Computed values

Ag2CuIn (Pmn21)
functional: DFT (r2SCAN)
density of electronic states g(E) within roughly 0.2 eV on either side of the Fermi level: 0.306 states/eV per atom

SnSi₃C₄ (P3m1, #156), -3% biaxial strain in the (0001) plane
functional: LAK
volume per atom: 11.2 A^3/atom

MgRuSn4 (I4/mcm), +1.2% biaxial strain in the (001) plane
functional: DFT (PBE)
lattice strain perpendicular to the (001) planes: -0.595 %

double perovskite Ba₂CaIrO₆, +2.4% uniaxial strain along [001]
functional: PET-OMat-S (machine-learned potential)
remark: not the ground state
strain energy Es: 4.671 meV per atom
uniaxial stress σ (positive in tension): 3.957 GPa

marcasite-type RuAs₂ (Pnnm, #58)
functional: DFT (PBEsol)
hole effective mass (harmonic mean over directions): 0.282 m₀

Zr₂CSn MAX phase, -0.75% biaxial strain in the (0001) plane
functional: SevenNet-0 (machine-learned potential)
volume per atom: 18.1 A^3/atom

β-Ge₃N₄ (P6₃/m, #176)
functional: DFT (PBE)
electron effective mass m*: 0.23 m₀

BaCaZr₂O₆ (P4/mmm, #123), at 4 GPa
functional: rigid-ion Morse (force field)
volume per atom: 14.1 A^3/atom

PdPtS₂ (R3m, #160)
functional: PET-OMAD-S (machine-learned potential)
remark: doubtful: it includes the strain energy of another functional's geometry
ΔEf: -0.23 eV atom⁻¹

Li₂TaNbO₆ (R3, #146)
functional: vdW-DF-cx
hole effective mass (harmonic mean over directions): 1.978 m₀

AlB₅P₆ (P-6m2, #187)
functional: PET-OMAD-S+D3(BJ) (machine-learned potential)
remark: without LO-TO splitting
maximum zone-center phonon frequency (no LO-TO splitting): 961 cm^-1

PrLaAl₂Si₂ (Imm2, #44)
functional: PET-OMat-S (machine-learned potential)
ΔEf: -0.66 eV atom⁻¹

HgPNI2 (Amm2), at 1 GPa
functional: rev-vdW-DF2
remark: doubtful: the k-points may have missed a band edge, or a crossing of bands
electron effective mass m*: 0.75 m₀

Tl₁₂NFBr₈ (P4/m, #83), +1.5% shear strain between [001] and [100]
functional: DFT (r2SCAN)
calculated lowest direct bandgap: 1.259 eV

TiMoCu₂ (P4mm, #99)
functional: rSCAN
remark: doubtful: it includes the strain energy of another functional's geometry
ΔEf: 0.11 eV atom⁻¹

InAlN₂ (P3m1, #156)
functional: DFT (LDA)
remark: doubtful: it includes the strain energy of another functional's geometry
ΔEf: -0.86 eV atom⁻¹

Sc₄InAlN₆ (Cm, #8)
functional: vdW-DF-cx
hole effective mass (harmonic mean over directions): 0.550 m₀

CuAlAsBr (I2₁2₁2₁, #24), -0.8% biaxial strain in the (001) plane
functional: DFT (PBE)
remark: doubtful
c-axis lattice parameter: 11.52 Å
lattice strain perpendicular to the (001) planes: 0.652 %

K3Mo2OBr10 (I4/mmm)
functional: DFT (PBEsol)
calculated electronic band gap: 0.00 eV

Si₅Ge₄Sn (R3m, #160), +1.6% biaxial strain in the (0001) plane
functional: DFT (PBE)
density of electronic states g(E) within roughly 0.2 eV on either side of the Fermi level: 0.065 states/eV per atom
strain energy Es: 5.174 meV per atom
direction-averaged in-plane stress σip (positive for tension): 2.337 GPa

In₄P₂AsSb (P-42m, #111)
functional: AM05
volume per atom: 28.5 A^3/atom

Hf3N4 (I-43d)
functional: HSE06@PBE
calculated electronic band gap: 2.99 eV
measured: Hf3N4 (cubic (c-Hf3N4), I-43d): band gap 1.8 eV

CsO (Immm), on the lattice of RbO
functional: DFT (r2SCAN)
hole effective mass (harmonic mean over directions): 1.238 m₀

CuIn₂ (Fm-3m, #225), on the lattice of AuIn2
functional: DFT (PBEsol)
density of electronic states g(E) within roughly 0.2 eV on either side of the Fermi level: 0.381 states/eV per atom
mean magnitude of the group velocity on the Fermi surface: 12.01 10⁵ m/s

Hg₂Zn₄Se₃Te₃ (P3m1, #156)
functional: DFT (PBEsol)
ΔEf: -0.37 eV atom⁻¹

SnSi₂Ge₃ (P3m1, #156), +2% biaxial strain in the (0001) plane
functional: PET-OMAD-S (machine-learned potential)
strain energy Es: 7.445 meV per atom
direction-averaged in-plane stress σip (positive for tension): 2.468 GPa

La₂Ni₂In (P4/mbm, #127), +3.38% shear strain between [100] and [001]
functional: DFT (PBEsol)
mean NN distance: 2.770 Å
min. Ni–1NN distance: 2.575 Å
maximum distance from Ni to its first-shell neighbors: 3.017 Å

Al₂Ga₄P₃As₃ (P1, #1), -3% uniaxial strain along [010]
functional: r²SCAN+D3(BJ)-ATM
hole effective mass (harmonic mean over directions): 0.232 m₀
strain energy Es: 8.328 meV per atom
uniaxial stress σ (positive in tension): -4.084 GPa

IrPtS2Te2 (Cm), +0.75% biaxial strain in the (001) plane
functional: PBE+D3(BJ)
density of electronic states g(E) within roughly 0.2 eV on either side of the Fermi level: 0.288 states/eV per atom
strain energy Es: 0.837 meV per atom
direction-averaged in-plane stress σip (positive for tension): 0.900 GPa

WMoSe₄, freestanding sheet
functional: DFT (PBE)
electron affinity: 3.69 eV

Si₅C₃Ge₂ (I-4m2, #119), at 3 GPa
functional: DFT (PBE)
volume per atom: 13.8 A^3/atom

WMoS₃Se (P3m1, #156), -1.5% uniaxial strain along [0001]
functional: PBE+D3(BJ)
strain averaged over the two transverse directions: 0.072 %